Calculated properties

CuZn, (110)-oriented film, approximately 8 Å thick, with Ag on the outermost Cu sites by DFT (LDA) -> calculated bandgap 0.00 eV
SrHfSb2Te2 (P4mm), Sn substituting for Sb, 1 in 8 by r2SCAN+rVV10 (remark: doubtful: it includes the strain energy of another functional's geometry) -> substitutional energy 0.38 eV
PtSeTe (P3m1), neutral Se antisite on the Te site, periodic cell with 27 atoms by DFT-PBEsol -> average nearest-neighbor outward relaxation at the defect site -0.030 Å, maximum host-atom displacement 0.046 Å
MnCrAl2O4Cl4 (Fmm2) by LDA+U (remark: doubtful: it includes the strain energy of another functional's geometry) -> formation energy referenced to the Pmm2 phases of CrAlO2Cl2 and MnAlO2Cl2 -5.995 meV per atom
FePd (R-3m), neutral vacant Fe site, periodic cell with 32 atoms by DFT-PBE -> average nearest-neighbor outward relaxation at the defect site 0.001 Å, maximum host-atom displacement 0.059 Å
ordered W0.5Mo0.5SeTe (Pmn21), ultrathin sheet, thickness 1 layer by PET-MAD-S 1.6+D3(BJ) (machine-learned potential) -> cleavage energy 0.45 J m⁻²
wurtzite ZnTe (10-10) surface (P63mc), 3.7 Å thick by PBE+D3(BJ) (remark: doubtful: it includes the strain energy of another functional's geometry) -> γ_surf 0.45 J m⁻² [expt.: ZnTe (F-43m): surface energy 0.56 J/m² ((110) face, fracture energy, fracture experiments)]
BaZrO2 (R3m) by MACE-MPA-0 (machine-learned potential) -> lowest q = 0 optical phonon frequency ν_opt (minus sign if imaginary) 65.65 cm⁻¹
ordered CdSe0.5Te0.5 (P3m1) by DFT-PBEsol -> V/N 31.2 Å³/atom
delafossite LaCuO2 (R-3m), P substituting for O, 1 in 16 by hybrid DFT (HSE06) -> total magnetization of the cell 1 μB, largest on-site spin moment 0.206 μB
Ru3Pt (Imm2) by DFT (r2SCAN) -> D(E) averaged from about 0.4 eV below to about 0.4 eV above EF 1.015 states/eV per atom
Si (111) surface, hydrogen-terminated film, 15.7 Å thick by HSE06@PBE -> electron affinity χ 3.56 eV
Zr2Fe (I4/mcm) by DFT (LDA) -> D(E) averaged from about 0.4 eV below to about 0.4 eV above EF 1.099 states/eV per atom
Al2B4N3P3 (Cm) by DFT-PBEsol -> lattice constant a 11.45 Å, cell length b 3.015 Å, lattice constant c 7.537 Å, crystallographic density Dx 3.082 g/cm3, average nearest-neighbour interatomic distance 1.759 Å, β (conventional cell) 105.9 degrees
ordered ThNBr0.5Cl0.5 (P21/m), Te-on-Br substitution, substituted fraction x = 1/4 by DFT (r2SCAN) -> total magnetization of the cell 1 μB, largest on-site spin moment 0.411 μB
Sc2TiSiO7 (010) surface (Cm), 13.0 Å thick by hybrid DFT (HSE06) -> calculated bandgap 5.64 eV
CrVP2 (010) surface (Imm2), 7.9 Å thick by CHGNet 0.3.0 (machine-learned potential) -> γ_surf 1.53 J m⁻²
Rh2Al9, (001)-oriented film, approximately 9 Å thick, with Pt on the outermost Al sites by DFT (LDA) -> D(E) averaged from about 0.2 eV below to about 0.2 eV above EF 0.450 states/eV per atom
WC-type MoN (P-6m2), (11-20) surface, 10.0 Å film by DFT (r2SCAN) -> average nearest-neighbour interatomic distance 2.130 Å, film thickness (nucleus to nucleus) 8.451 Å, shortest nearest-neighbor distance 2.078 Å
AgInSSe (R3m), (11-20) surface, 3.8 Å film by DFT-PBEsol -> ionization energy 6.11 eV
SnGe2SiO8 (P2), neutral O vacancy (next to 1 Ge, 1 Si and 1 Sn), 24-atom cell by hybrid DFT (HSE06) -> calculated largest spacing between adjacent energy levels near the Fermi level 3.106 eV, calculated HOMO-LUMO energy gap ΔEHL 3.106 eV
ordered In0.2Ga0.4Al0.4Sb (Imm2) by DFT-PBE (remark: without LO-TO splitting) -> highest phonon wavenumber at q = 0 (without LO–TO splitting) 307 cm⁻¹
Al6P5N (P31m), neutral vacant Al site (site 1 of 3), 36 atoms per supercell, pure elements as reference by DFT (r2SCAN) -> energy of formation 5.50 eV
BN (P-6m2), neutral vacant N site (site 1 of 2), 36-site supercell, μ_B at the B-rich limit by SevenNet-l3i5 (machine-learned potential) (remark: doubtful: it includes the strain energy of another functional's geometry) -> energy of formation 4.04 eV